Calculated properties

According to DFT (r2SCAN), ZrTa3C4 [Pm-3m] has a shear modulus of 223 GPa and a Young's modulus of 540 GPa.
At the r2SCAN+rVV10 with HSE06 band edges level, Pmc21 ScAlN2(010) [wurtzite (10-10)] on Pbcn Rh2S3(001) shows a valence offset (film less substrate) of -1.06 eV and a conduction offset (film less substrate) of 2.01 eV.